Simulation summary

| compound | space group | case | functional | result |
|---|---|---|---|---|
| As2Cl2Co2Ni | Cm | shear strain of +0.75% between the [010] and [001] directions | PET-OMat-S (machine-learned potential) | E_strain 0.078 meV per atom; shear stress component 0.170 GPa |
| Te2SO9 | Cmmm | at 8 GPa | DFT (r2SCAN) | N(E) within ~0.4 eV of E_F 0.127 states/eV per atom |